Calculated properties

LDA predicts that MnCo2PdNi4 in Pmmm, orthorhombic has a net moment of 0.79 μB per atom.